DFT results

Calculations on AuIn4Sb5 (space group #82) with DFT (PBEsol) yield a mean density of states in a window of roughly ±0.2 eV centred on EF of 0.474 states/eV per atom.
Calculations on LaScZn2 (space group P4/mmm) with r2SCAN+SOC yield a mean density of states in a window of roughly ±0.2 eV centred on EF of 0.961 states/eV per atom and a mean Fermi velocity ⟨vF⟩ of 2.895 10⁵ m/s.
With hybrid DFT (HSE06), we obtain for Sc4PSe3 (space group Pm-3m) (-2% biaxial strain in the (111) plane) (remark: doubtful) a mean density of states in a window of roughly ±0.2 eV centred on EF of 0.445 states/eV per atom.
With AM05, we obtain for L10 VIr (space group P4/mmm) a mean density of states in a window of roughly ±0.2 eV centred on EF of 1.069 states/eV per atom and a mean Fermi velocity ⟨vF⟩ of 4.535 10⁵ m/s.
With DFT (LDA), we obtain for B2 CoSi (+1% uniaxial strain along [001]) a mean density of states in a window of roughly ±0.2 eV centred on EF of 0.968 states/eV per atom, a mean Fermi velocity ⟨vF⟩ of 2.659 10⁵ m/s, a spin polarisation in the vicinity of the Fermi level of -28.25 %, a largest single-site spin moment (m_max) of 0.218 μ_B, a strain-induced change in total energy of -0.154 meV atom⁻¹ and an applied uniaxial stress (σ > 0 for tension) of -0.517 GPa.
Calculations on OTi4 (space group #221) (on the lattice of Zr4O) with TASK yield a mean density of states in a window of roughly ±0.2 eV centred on EF of 0.758 states/eV per atom.
With vdW-DF-cx, we obtain for PtPdSe4 (space group C2/m) (+1.5% biaxial strain in the (100) plane) a mean density of states in a window of roughly ±0.2 eV centred on EF of 0.360 states/eV per atom.
Calculations on S5SeTaTi2 (space group #156) (at 6 GPa) with r2SCAN+rVV10 yield a mean density of states in a window of roughly ±0.2 eV centred on EF of 0.298 states/eV per atom.
Calculations on PSc4Te4 (space group #12) with DFT (LDA) yield a mean density of states in a window of roughly ±0.2 eV centred on EF of 0.373 states/eV per atom.
Calculations on CaLuS2 (space group #123) (on the lattice of CaLaS2) with hybrid DFT (HSE06) yield a mean density of states in a window of roughly ±0.2 eV centred on EF of 0.264 states/eV per atom and a mean Fermi velocity ⟨vF⟩ of 9.232 10⁵ m/s.
Calculations on HfTi3N4 (space group Pmmm) with DFT (PBEsol) yield a mean density of states in a window of roughly ±0.2 eV centred on EF of 0.379 states/eV per atom, an isotropic shear modulus μ (Hill approximation) of 186.3 GPa, a Young's modulus (Voigt–Reuss–Hill average) of 459.7 GPa, a polycrystalline Poisson's ratio ν (Hill average) of 0.234, a polycrystalline longitudinal elastic wave velocity vl of 8.224 km/s and a vt (polycrystal) of 4.846 km/s.
With DFT (r2SCAN), we obtain for Au2HgScSi2 (space group #187) (+4.5% biaxial strain in the (0001) plane) a mean density of states in a window of roughly ±0.2 eV centred on EF of 0.292 states/eV per atom, a strain-induced change in total energy of 37.96 meV atom⁻¹ and a half-trace of the in-plane stress tensor (compression negative) of 6.525 GPa.